Computed values

hydroxylated α-cristobalite SiO2(101) (single silanols, 4.9 OH/nm²), band of the bend of OH bonded to Si (mixed with the motion of the slab's own bonds; Si-O stretch of OH bonded to Si; the lower in wavenumber of 2 such; one mode per cell) at the reacting site after the step Mg-O-H* + HfCl4 → Mg-O-HfCl3* + HCl (earlier: MgCp2 binds at O-H and loses Cp as CpH, then H2O replaces the grafted group's Cp with OH, releasing CpH), cell covering 1.6 square nanometres / r2SCAN+rVV10 (remark: not checked against measurements; the product may have lower forms; less sure, as it couples to atoms that were held) / infrared intensity I⊥ (per cell, field perpendicular to the surface plane) 0.0 km/mol
monoclinic ZrO2, substitutional osmium on the zirconium site (OsZr), charge -3, spin 1/2, about C1 symmetry, nucleus: Zr with 7 O at 2.05 to 2.36 Å, 3.65 Å from the atom with the most spin / PBEsol on HSE06 geometries (remark: not checked against measurements; this charge is never the stable one) / ⁹¹Zr quadrupole coupling constant CQ 28.5 MHz
Ga1 N1 [P6_3mc], Ga primary knock-on atom (PKA), wurtzite-type, 192-atom supercell at 0 K, one trajectory, recoil atom 4-fold coordinated by N, launched with 29.7 eV along [0.91 -0.22 -0.69 -1], 48° from head-on with a bonding partner, N atom 4.5 Å along the launch line and 0.9 Å off it / r2SCAN molecular dynamics / excess potential energy over the defect-free crystal at t = 59.61 fs 18.98 eV / excess potential energy over the defect-free crystal at t = 87.02 fs 22.71 eV / excess potential energy over the defect-free crystal at t = 129.04 fs 21.33 eV / excess potential energy over the defect-free crystal at t = 195.19 fs 19.67 eV / excess potential energy over the defect-free crystal at t = 291.45 fs 18.06 eV / excess potential energy over the defect-free crystal at t = 433.42 fs 17.18 eV
a shorted capacitor of wurtzite Al0.67Sc0.33N (0001) between VN(001) electrodes, 8 cation planes thick, ordered alloy with zigzag chains of the rarer cation, rock-salt VN strained to fit the film, abrupt single-domain model / LDA on r2SCAN+rVV10 geometries (remark: the same calculation in r2SCAN+rVV10 missed its lab check; sensitive to spin; includes any change in the interface's bonding) / Φn(P away from electrode) − Φn(P toward electrode) 0.67 eV
zinc-blende GaAs [F-43m], Cu on Ga's site next to Sn on Ga's site, in its lowest form at each charge / HSE06 hybrid DFT / ε(0/-1) − E_VBM at ΔV/V = -1.5% (hydrostatic) 0.270 eV / ε(0/-1) − E_VBM at ΔV/V = +1.5% (hydrostatic) 0.267 eV / charge transition level ε(0/-1) relative to the VBM at -2% biaxial strain in the (001) plane, most favorable defect orientation 0.260 eV / charge transition level ε(0/-1) relative to the VBM at +2% biaxial strain in the (001) plane, most favorable defect orientation 0.222 eV / defect level E(0/-1) − Ev in the most stable orientation, uniaxially stressed along [110] to -1% strain 0.260 eV / defect level E(0/-1) − Ev in the most stable orientation, uniaxially stressed along [110] to +1% strain 0.259 eV
amorphous oxide with a metal composition of In:Ga:Zn = 2:1:2, Ga atom (bonded to 4 O; 3.30 Å from the defect) at interstitial H (charge +1; as a hydroxyl; nearest metals Zn at 2.5 Å, Zn at 2.6 Å, In at 2.8 Å, In at 2.8 Å and In at 3.2 Å) / LAK on r2SCAN geometries (remark: such values missed their lab check; a learned potential made the glass; includes a lasting rearrangement of the glass) / gallium-71 quadrupolar coupling C_Q 17.8 MHz
monoclinic HfO2 [P21/c], Ba on Hf's site next to a vacancy of O, on the O site with 3 Hf neighbours at a mean 2.08 Å, net spin 1 μB at charge -1 and 0 μB at charge -2 / DD-r2SCAN / E(-2/-1) - E_VBM 5.71 eV / E_CBM - E(-2/-1) 0.87 eV
Zr(NMe2)4 adsorbed on Si(100)-(2×1), with one NH2 and one H on each dimer, and every NH2 on the same side of the row, adsorbed as the whole molecule, 0.85 per square nanometre / HSE06-D3//r2SCAN+rVV10 (remark: not checked against measurements) / electronic adsorption energy ΔE_ads, exothermic negative -1.03 eV
freestanding (001)-oriented monoclinic HfO2 (P21/c) thin film with a thickness of 6 cation layers, La,F co-doped 2×1 cell, 1 La on Hf and 1 F on O per 53 Å² cell, bare, dopants in the second cation layer / PBEsol on r2SCAN+rVV10 geometries (remark: not checked against measurements; includes a lasting rearrangement of the host) / La solution energy with hexagonal La2O3 and HF as sources and monoclinic HfO2 and H2O as sinks -0.342 eV per La / dopant-induced shift in the vacuum-level step ΔE_vac (dopant side minus far side) 0.18 eV
Pt2 Si1 [I4/mmm], freestanding 0.7 nm (001) film, 5-atomic-layer slab, Si termination on both surfaces, 300 K, current ∥ [010], atomic-sphere projection / r2SCAN meta-GGA / fraction of the ballistic conductance carried by layer 1 from the top (Si) 10.8 % / fraction of the ballistic conductance carried by layer 2 from the top (Pt) 37.6 % / fraction of the ballistic conductance carried by layer 3 from the top (Si) 3.2 %
a free-standing (100) film of 6 cation layers cut from antipolar orthorhombic (Pbca) Hf0.5Zr0.5O2, indexed on a 10.0 × 5.2 × 5.1 Å cell, Hf and Zr in alternate planes, with 1 × (O replaced by 2 Cl) on each face per 27 Å² cell / PBEsol on r2SCAN+rVV10 geometries (remark: not checked against measurements; the bare film is only metastable) / ΔE_rxn per O exchanged for 2 Cl (clean-slab reference, HCl consumed, H2O formed, negative if favored) -1.391 eV
α-Al2O3 [R-3c], Hf on Al's site next to interstitial O, charge 0, spin 1/2, about C1 symmetry, nucleus: Al with 7 O at 1.88 to 2.12 Å, 1.98 Å from the atom with the most spin / PBEsol on HSE06 geometries (remark: this charge is never the stable one) / Voronoi atomic spin population ρ -0.003 electrons